First-principles data

At the DFT-PBEsol level, InGa2N2As in Imm2 shows an electronic density of states near the Fermi level (within about 0.4 eV) of 0.160 states/eV per atom.

According to MACE-MPA-0 (machine-learned potential), PdNiAuIn$_{2}$ in P3m1 has a polycrystalline shear modulus in the Voigt-Reuss-Hill approximation of 26.91 GPa, a Young's modulus (Voigt–Reuss–Hill average) of 73.43 GPa, an elastic stiffness constant C$_{11}$ of 126.6 GPa, an elastic stiffness constant C$_{12}$ of 83.98 GPa, an elastic stiffness constant C$_{13}$ of 52.47 GPa and an elastic stiffness constant C$_{33}$ of 182.5 GPa.

At the DFT (LDA) level, a neutral Te vacancy (site 2 of 4) in a sheet of WMo3Se4Te4 (72-atom cell) shows a calculated widest gap in the density of states around E$_{F}$ of 0.979 eV and a calculated energy separation between the highest filled and lowest empty states of 0.979 eV.

According to optB88-vdW, a neutral Y-on-Ir antisite in Y2VIr3 in R-3m (24-atom cell, from the pure elements) (remark: doubtful: it includes the strain energy of another functional's geometry) has a formation energy E$_{f}$ of 3.43 eV.

According to hybrid DFT (HSE06), a neutral native O interstitial (O$_{\mathrm{i}}$) in Sc$_{2}$BiO in P4/nmm (32-atom supercell, referenced to the pure elements) (remark: doubtful: it includes the strain energy of another functional's geometry) has a formation energy E$_{f}$ of -3.67 eV.

According to hybrid DFT (HSE06), a neutral Fr monovacancy (V$_{\mathrm{Fr}}$) in FrNa$_{2}$P in Pmmn (32-atom supercell, referenced to the pure elements) (remark: doubtful: it includes the strain energy of another functional's geometry) has a formation energy E$_{f}$ of 1.56 eV.

At the DFT (r2SCAN) level, a neutral Sn monovacancy (V$_{\mathrm{Sn}}$) (10-fold site) in BaSn$_{4}$Sb$_{2}$ in R$\bar{3}$m (simulation box of 28 atoms) (remark: doubtful) shows an electronic density of states near the Fermi level (within about 0.4 eV) of 0.399 states/eV per atom.

According to r2SCAN+SOC, a two-dimensional (2D) nanosheet of TlCuS in P4/nmm (1 monolayer) (remark: doubtful: it includes the strain energy of another functional's geometry) has an E$_{f}$ of -0.28 eV atom⁻¹.

According to DFT (LDA), N substituting for O (next to 6 Ca) in Ca3MgO4 in P4/mmm (1 in 16) has a total spin moment m$_{s}$ of the cell of 0.998 μB and a largest on-site spin moment of 0.481 μB.

At the hybrid DFT (HSE06) level, Ge replacing P (Ge$_{\mathrm{P}}$) in Zn$_{2}$Sn$_{2}$PAs$_{3}$ in C2 (on 1 of 4 sublattice sites) shows a calculated widest gap in the density of states around E$_{F}$ of 0.543 eV and a calculated energy separation between the highest filled and lowest empty states of 0.000 eV.

At the TPSS level, Ba$_{2}$HgAsP in Cmc2$_{1}$ (remark: doubtful: it includes the strain energy of another functional's geometry) shows an E$_{f}$ of -0.94 eV atom⁻¹.

At the DFT (r2SCAN) level, CaCuSb in P6$_{3}$/mmc shows an electronic density of states near the Fermi level (within about 0.2 eV) of 0.121 states/eV per atom.